cubic MgZrIrCo (space group F$\bar{4}$3m, No. 216), -1.5% biaxial strain in the (110) plane
functional: WC
density of states N(E) averaged over approximately E$_F$ ± 0.2 eV: 0.346 states/eV per atom
average Fermi velocity: 3.307 10⁵ m/s

MoGeSi (space group I4mm)
functional: HISS
density of states N(E) averaged over approximately E$_F$ ± 0.2 eV: 0.046 states/eV per atom
G$_{Hill}$: 194.8 GPa
Hill-averaged Young's modulus: 451.4 GPa
Poisson's ratio (Voigt–Reuss–Hill average): 0.159
polycrystalline P-wave velocity: 7.808 km/s
aggregate shear-wave velocity V$_S$: 4.973 km/s

antiperovskite Ba$_3$SnO (space group Pm$\bar{3}$m, No. 221)
functional: r2SCAN meta-GGA
enthalpy of formation: -1.62 eV atom⁻¹

tetragonal CsCaAs (space group P4/nmm, No. 129)
functional: r2SCAN meta-GGA
mean atomic volume: 37.3 Å³ per atom

hexagonal YZn$_2$Al$_3$ (space group P6/mmm, No. 191)
functional: DFT (PBEsol)
enthalpy of formation: -0.26 eV atom⁻¹

Sr2CoIrIn4 (space group Amm2)
functional: r²SCAN+rVV10
mean atomic volume: 23.4 Å³ per atom

LaRh2Si2N (space group I4/mmm), +1.5% biaxial strain in the (100) plane
functional: r2SCAN meta-GGA
unit-cell edge length c: 11.90 angstrom
density: 7.140 g/cc
mean NN distance: 2.130 angstrom
distance from lanthanum to the closest atom in its first coordination shell: 2.848 angstrom
maximum first-shell bond length around lanthanum: 2.848 angstrom
strain along the (100) plane normal: -1.510 %

InAlBAs3 (space group P3m1)
functional: DFT-LDA
Debye temperature from elastic constants: 336.9 K

B2 CoAl (space group Pm$\bar{3}$m, No. 221), +3% biaxial strain in the (111) plane, other dimensions held
functional: MACE-MPA-0 (machine-learned potential)
minimum optical phonon frequency ω$_{min}$ at the Γ point (imaginary modes negative): 235.2 cm-1

cubic MnFe$_2$Al (space group Fm$\bar{3}$m, No. 225)
functional: LAK
remark: not the ground state
mean atomic volume: 13.6 Å³ per atom

Rb2NaLi3H6 (space group C2)
functional: DFT (PBEsol)
electron band mass: 0.52 m_0

monoclinic Ca$_2$ZrSnN$_4$ (space group P2/m, No. 10), at 4 GPa
functional: DFT (PBEsol)
remark: without LO-TO splitting
highest-frequency Γ mode without LO–TO splitting: 623 cm-1